formula, system, functional, remark, result
the gas-phase dissociative electron attachment e⁻ + Mo(CO)(PMe3) → Mo(PMe3)⁻ (as loosely held pieces) + CO, -, r²SCAN-D4//ωB97X-D3(BJ), not checked against measurements, thermodynamic threshold energy at 0 K 1.78 eV
amorphous In-Ga-Zn oxide (In:Ga:Zn = 1:1:2), "O atom (bonded to 2 In, 1 Ga and 1 Zn at 1.90 to 2.25 Å), defect-free, quenched sample 7", r²SCAN with semicore states, such values missed their lab check; a learned potential made the glass, nuclear quadrupole coupling constant C_Q of ¹⁷O -2.05 MHz